the reaction Ru(acac)2(CO)2* → Ru(acac)(CO)2* + acac* on Al-terminated RuAl(100) precovered with 22.3 Ru per nm² (1.61 nm² cell, acac: acetylacetonate) was studied in rev-vdW-DF2 (remark: the program warned about an electronic state; the search may have missed a lower arrangement of the layer; DFT didn't follow the whole path), where its d(Ru–O) at the transition state for the bond being cleaved equals 2.09 Å, its imaginary frequency of the transition state (magnitude, rigid slab) equals 20 1/cm, its q<sub>ads</sub>(TS), net Bader charge equals -1.10 e and its ΔE<sub>ZPE</sub>‡ for the forward reaction equals -0.06 eV.
Within rev-vdW-DF2, Ru(acac)3* + O* → Ru(acac)2* + CH<sub>3</sub>C(O)<sub>2</sub>CHC(CH<sub>3</sub>)O* on Ru(10-11) (acac: acetylacetonate) (remark: the saddle is only one stage's, and another may be higher; the barrier may be far too high, as the path may not begin at the reactant's lowest pose; DFT didn't follow the whole path) is found to have a d(Ru–O) at the transition state for the bond being cleaved of 2.97 Å, a TS C···O distance (bond formation) of 1.49 Å, an imaginary frequency of the transition state (magnitude, rigid slab) of 112 1/cm, a q<sub>ads</sub>(TS), net Bader charge of -2.13 e and a ΔE<sub>ZPE</sub>‡ for the forward reaction of 0.06 eV.